formula & space group & case & theory & net magnetic moment [μB per atom] \\
\hline
FeC$_2$N$_2$S$_2$ & C2/m & - & PBEsol & 0.57 \\
Mn$_2$CoPd & P4/mmm & uniaxial [001] strain of +1% & LDA & 2.22 \\